Within transition-state theory on HSE06-D3(BJ)//r2SCAN+rVV10, the reaction O-H* + HfCp(NMe2)3 → O-Hf(NMe2)3* + CpH (HfCp(NMe2)3 = (cyclopentadienyl)tris(dimethylamido)hafnium) on methylated a-SiO2 (SiOCH model) with 2.8 Si-CH3 and 1.4 OH per nm² (at a gas pressure of 10 Pa, in a 1.45 nm² simulation cell) (remark: r2SCAN+rVV10 missed its lab check on sticking probabilities; one patch of a glass that a learned potential made; the slab may have a lower form; with estimated vibrations) is found to have a decadic logarithm of the rate coefficient in s⁻¹ for reaction out of the adsorbed state at 250 °C of 1.5.